DFT results

Q: What does r2SCAN give for AmSb<sub>5</sub>O<sub>12</sub> (space group R-3m)?
A: The absolute value of the spin moment μ<sub>S</sub> at the Am site (SOC included) is 5.51 μ_B and the net spin moment μ<sub>S</sub> from a spin-orbit calculation is 5.82 μB per formula unit.

Task: estimate the r2SCAN result for PuTl<sub>2</sub>Rb<sub>3</sub>O<sub>6</sub> (space group C2/m).
Answer: absolute value of the spin moment μ<sub>S</sub> at the Pu site (SOC included) 1.06 μ_B and net spin moment μ<sub>S</sub> from a spin-orbit calculation 0.96 μB per formula unit

Task: estimate the r2SCAN result for Y<sub>4</sub>ZnC<sub>2</sub>Bi (space group P-6m2).
Answer: absolute value of the spin moment μ<sub>S</sub> at the Zn site (SOC included) 0.19 μ_B and net spin moment μ<sub>S</sub> from a spin-orbit calculation 1.13 μB per formula unit

Q: What does r2SCAN+U give for NpIn<sub>3</sub>Br<sub>7</sub> (space group Cm)?
A: The absolute value of the spin moment μ<sub>S</sub> at the Np site (SOC included) is 2.91 μ_B.

Task: estimate the r2SCAN result for Pt<sub>7</sub>MnSr<sub>2</sub>P<sub>3</sub> (space group I-4m2).
Answer: absolute value of the spin moment μ<sub>S</sub> at the Mn site (SOC included) 4.28 μ_B and net spin moment μ<sub>S</sub> from a spin-orbit calculation 4.76 μB per formula unit

Q: What does r2SCAN+U give for ReCr<sub>2</sub>O<sub>6</sub> (space group P4<sub>2</sub>/mnm)?
A: The absolute value of the spin moment μ<sub>S</sub> at the Cr site (SOC included) is 2.43 μ_B, the absolute value of the spin moment μ<sub>S</sub> at the Re site (SOC included) is 0.56 μ_B and the net spin moment μ<sub>S</sub> from a spin-orbit calculation is 6.97 μB per formula unit.

Task: estimate the r2SCAN+U+rVV10 result for V<sub>2</sub>HgCl<sub>4</sub> (space group C2/m).
Answer: absolute value of the spin moment μ<sub>S</sub> at the V site (SOC included) 2.47 μ_B

Q: What does r2SCAN give for SnMn<sub>3</sub>Zr<sub>2</sub> (space group P6<sub>3</sub>/mmc)?
A: The absolute value of the spin moment μ<sub>S</sub> at the Zr site (SOC included) is 0.52 μ_B and the absolute value of the spin moment μ<sub>S</sub> at the Mn site (SOC included) is 3.54 μ_B.

Q: What does r2SCAN+U give for UNaCsCl<sub>6</sub> (space group P-31c)?
A: The absolute value of the spin moment μ<sub>S</sub> at the U site (SOC included) is 1.77 μ_B and the net spin moment μ<sub>S</sub> from a spin-orbit calculation is 1.90 μB per formula unit.

Task: estimate the r2SCAN result for Ga<sub>2</sub>Ir<sub>2</sub>CoMn<sub>2</sub>V (space group P-4m2).
Answer: absolute value of the spin moment μ<sub>S</sub> at the V site (SOC included) 2.23 μ_B, absolute value of the spin moment μ<sub>S</sub> at the Mn site (SOC included) 3.29 μ_B, absolute value of the spin moment μ<sub>S</sub> at the Co site (SOC included) 1.36 μ_B and net spin moment μ<sub>S</sub> from a spin-orbit calculation 5.04 μB per formula unit

Task: estimate the r2SCAN result for InIrRhZr (space group F-43m).
Answer: absolute value of the spin moment μ<sub>S</sub> at the Rh site (SOC included) 0.28 μ_B, absolute value of the spin moment μ<sub>S</sub> at the Ir site (SOC included) 0.15 μ_B and net spin moment μ<sub>S</sub> from a spin-orbit calculation 0.44 μB per formula unit

Q: What does r2SCAN+rVV10 give for NpNaBr<sub>4</sub> (space group Imma)?
A: The absolute value of the spin moment μ<sub>S</sub> at the Np site (SOC included) is 3.61 μ_B.

Q: What does r2SCAN give for Na2UTiSe4 (space group P2/m)?
A: The absolute value of the spin moment μ<sub>S</sub> at the U site (SOC included) is 2.15 μ_B, the absolute value of the spin moment μ<sub>S</sub> at the Ti site (SOC included) is 1.28 μ_B and the net spin moment μ<sub>S</sub> from a spin-orbit calculation is 3.90 μB per formula unit.

Task: estimate the r2SCAN+rVV10 result for CrCoTe<sub>2</sub> (space group P2<sub>1</sub>/c).
Answer: absolute value of the spin moment μ<sub>S</sub> at the Co site (SOC included) 1.88 μ_B, absolute value of the spin moment μ<sub>S</sub> at the Cr site (SOC included) 3.34 μ_B and absolute value of the spin moment μ<sub>S</sub> at the Te site (SOC included) 0.16 μ_B

Task: estimate the r2SCAN+U result for CaTiWP<sub>3</sub>O<sub>12</sub> (space group Cc).
Answer: absolute value of the spin moment μ<sub>S</sub> at the Ti site (SOC included) 0.70 μ_B, absolute value of the spin moment μ<sub>S</sub> at the W site (SOC included) 0.91 μ_B and net spin moment μ<sub>S</sub> from a spin-orbit calculation 0.96 μB per formula unit

Task: estimate the r2SCAN result for MnHfGe (space group Pnma).
Answer: absolute value of the spin moment μ<sub>S</sub> at the Mn site (SOC included) 3.31 μ_B